Task: estimate the PBEsol result for Co1 Fe1 Li2 O4 in C2/m.
Answer: max. atomic spin moment ms 0.922 Bohr magnetons

Q: What does PBE give for PdNi in R-3m?
A: The density of electronic states g(E) within roughly 0.4 eV on either side of the Fermi level is 1.397 states/eV per atom, the spin polarisation near the Fermi level is -60.68 % and the max. atomic spin moment ms is 0.825 Bohr magnetons.

Q: What does WC give for L11 NiCu?
A: The density of electronic states g(E) within roughly 0.2 eV on either side of the Fermi level is 0.911 states/eV per atom, the mean carrier speed at the Fermi energy is 3.349 10⁵ m/s and the max. atomic spin moment ms is 0.107 Bohr magnetons.

Q: What does HSE06 give for a (111) film of SrF2 (about 10 Å thick, with H for the outermost F)?
A: The ionisation energy is 6.40 eV.

Q: What does r2SCAN give for the point defect Ce_{Sn} in Ge1 N4 Si1 Sn1 in P21/m (1 in 4)?
A: The energy of substitution is -2.62 eV.

In experiments on SiS2 (Ibam), the formation enthalpy is -250.6 kJ/mol (298 K).
Q: What does PBEsol give for HP3-SiS2 (remark: doubtful: it includes the strain energy of another functional's geometry)?
A: The ΔEf is -0.65 eV atom⁻¹.

Task: estimate the LDA result for the point defect Vac_{Sn}^{0} in Nb1 Se4 Sn1 in P-3m1 (24-atom cell, from the pure elements).
Answer: formation energy 3.39 eV

Task: estimate the PBE+D3(BJ) result for the Al3 N2 P1 (110) surface in Cmc21 (15.1 Å film) (remark: doubtful: it includes the strain energy of another functional's geometry).
Answer: surface energy γ 1.62 J/m2

Q: What does PET-OMAD-S (machine-learned potential) give for ordered Ga0.5Al0.5P in Pmc21?
A: The ΔEf is -0.48 eV atom⁻¹.

Q: What does MACE-MPA-0+D3(BJ) (machine-learned potential) give for the point defect As_{Bi} (3-fold site) in β-BiI in C2/m (1 in 12)?
A: The energy of substitution is 0.33 eV.

Task: estimate the HSE06 result for the point defect As_{S} (next to 3 Hf) in Hf1 S2 Se2 Zr1 in P3m1 (under +2.4% of biaxial strain in the (0001) plane, 1 in 8).
Answer: calculated energy separation between the highest filled and lowest empty states 0.000 eV

Task: estimate the LDA result for the As1 In3 P2 (11-20) surface in P3m1 (8.4 Å film) (remark: doubtful: it includes the strain energy of another functional's geometry).
Answer: surface energy γ 0.70 J/m2

Q: What does PBE+D4 give for the Al2 As2 In1 P1 (010) surface in Cm (4.1 Å film)?
A: The CBM depth below vacuum is 3.57 eV.

Q: What does PBEsol give for the alpha-cristobalite GeO2 (100) surface (7.4 Å film)?
A: The ionisation energy is 7.55 eV.

Task: estimate the rSCAN result for Ru2NiAl3 in Cmmm.
Answer: density of electronic states g(E) within roughly 0.4 eV on either side of the Fermi level 0.271 states/eV per atom

Task: estimate the PW91 result for the point defect Vac_{Nb}^{0} in a sheet of Nb1 S2 (36-atom cell).
Answer: electron work function 6.14 eV